Calculated properties

Calculations on monoclinic NiNb2Te6 [C2/m, no. 12] with r2SCAN+rVV10 yield a net magnetic moment of 0.0 μB per atom. Calculations on monoclinic SnFeCuLiS4 [Pc, no. 7] with r2SCAN yield a net magnetic moment of 0.0 μB per atom. With r2SCAN+rVV10, we obtain for CoMoTe4 [P3m1] a net magnetic moment of 0.0 μB per atom. Calculations on monoclinic GaBa3N3H2 [P2_1, no. 4] with r2SCAN yield a net magnetic moment of 0.0 μB per atom. Calculations on cubic CO2 [Pa-3, no. 205] with HSE06+D3 yield a net magnetic moment of 0.0 μB per atom. Calculations on rhombohedral GaLiP2S6 [R3, no. 146] with r2SCAN yield a net magnetic moment of 0.0 μB per atom. With r2SCANh, we obtain for trigonal Sn3CuBiTe5 [P3m1, no. 156] a net magnetic moment of 0.0 μB per atom. Calculations on rhombohedral ScYSbSe [R3m, no. 160] with r2SCAN yield a net magnetic moment of 0.0 μB per atom. Calculations on HfBr2 [P63/mmc] with HSE06+D3 yield a net magnetic moment of 0.0 μB per atom. With r2SCAN, we obtain for cubic Co3Si7 [Im-3m, no. 229] a net magnetic moment of 0.0 μB per atom. With r2SCAN, we obtain for cubic Au2Ca [Fd-3m, no. 227] a net magnetic moment of 0.0 μB per atom. Calculations on Ga3AlO6 [R-3] with HSE06 yield a net magnetic moment of 0.0 μB per atom. Calculations on rhombohedral Bi3PTe2Br2 [R3m, no. 160] with rev-vdW-DF2 yield a net magnetic moment of 0.0 μB per atom. With HSE06, we obtain for Ti2Sn3O10 [Cmm2] a net magnetic moment of 0.0 μB per atom. Calculations on monoclinic Se2S [P2/c, no. 13] with r2SCAN+rVV10 yield a net magnetic moment of 0.0 μB per atom. With r2SCANh, we obtain for rhombohedral SrC2O2N2 [R3c, no. 161] a net magnetic moment of 0.0 μB per atom.